Computed values

Rb3LiAg2BiSb [Pm] by PBEsol => mixing energy relative to Rb3LiAg2Bi2 and Rb3LiAg2Sb2 in the Pm structure -1.113 meV atom⁻¹